r2SCAN+rVV10 predicts that a C atom (in C5H5Ni; bonded to H, 2 C and Ni; one of 5 alike) of the adsorbed product of the step O-H* + NiCp2 → O-Ni(C5H5)* + CpH on α-cristobalite SiO2(101) slab with single (Q3) silanols at a coverage of 4.9 nm⁻² (at a coverage of 0.61/nm²) (remark: the product may have lower forms) has a bond length C-H of 1.08 Å, a bond length C-C of 1.42 Å, a bond length C-Ni of 2.13 Å and a height above the adsorbate-free surface's top heavy atom of 1.8 Å.